First-principles data

When a pair of substitutional Ti and S atoms on the Cu sublattice of Cu in Fm-3m (108-site supercell, pair separation 4.54 Å, lattice-site separation 4.37 Å, 2 common host neighbors) is calculated with r2SCAN, the d_min(S-Cu) is 2.46 angstrom and the distance of the sulfur atom from its nominal lattice position is 0.14 angstrom.
We ran optB88-vdW//rev-vdW-DF2 on the elementary step CH3C(C)C(C)CH* + * → CH3CC* + CHCC* on Ru(10-11) (remark: the same calculation in rev-vdW-DF2 missed its lab check) and found that its activation energy from the adsorbed reactant is 0.81 eV.
When a Zn atom (bonded to 4 O; 3.56 Å from the defect) at an O vacancy holding two H (charge 0; as two H on metals; the missing O was bonded to 1 In and 2 Ga; nearest metals Ga at 2.0 Å, Ga at 2.0 Å, In at 2.4 Å, Zn at 2.9 Å and Zn at 3.0 Å) in amorphous InGaZnO4 is calculated with r2SCAN (remark: such values missed their lab check; a learned potential made the glass), the C_Q (e²qQ/h) of ⁶⁷Zn is 20.9 MHz and the electric field gradient asymmetry parameter is 0.65.
When the gas-phase dissociation HfF(NMe2) → Hf(NMe2) + F is calculated with ωB97M-V//ωB97X-D3(BJ) (remark: not checked against measurements), the BDE(0 K) is 6.82 eV.
When the decomposition of Al(CH3)* to Al* + CH3* over Mo(111) is calculated with harmonic transition-state theory on rev-vdW-DF2 (remark: this method missed its lab check on barriers), the log10 of the rate constant of the forward reaction in s⁻¹ at 200 °C is 10.7, the log10 of the rate constant of the forward reaction in s⁻¹ at 300 °C is 11.2, the log10 of the rate constant of the forward reaction in s⁻¹ at 400 °C is 11.5 and the log10 of the site-normalized backward rate constant in s⁻¹ at unit coverages, 300 °C is 9.5.
When the O–Si complex (O_i–Si_Hf) in monoclinic HfO2 in P21/c (charge -1, spin 1/2, about C1 symmetry, nucleus: Hf with 7 O at 2.06 to 2.20 Å, 2.14 Å from the atom with the most spin) is calculated with HSE06 (remark: this charge is never the stable one), the Voronoi spin population of the atom is -0.001 electrons and the d-orbital spin population in the atom's PAW sphere is -0.002 electrons.
We ran ωB97M-V//ωB97X-D3(BJ) on the gas-phase dissociative ionization e⁻ + TaF3Cl → TaF3 + Cl⁺ + 2 e⁻ (remark: not checked against measurements) and found that its 0 K thermochemical threshold energy is 17.06 eV.
When tetragonal (P42/nmc) ZrO2 doped with 6.25 at.% Si (cation basis) (Zr30Si2O64 SQS supercell, one configuration, matched to the polar phase's (001) plane at -1% biaxial strain, own lowest-energy orientation) is calculated with r2SCAN+rVV10 (remark: the tetragonal cell is distorted, and is tetragonal only on average), the mean Born effective charge on Si atoms is 3.93 e, the mean Born effective charge on Zr atoms is 5.38 e and the mean Born effective charge on O atoms is -2.64 e.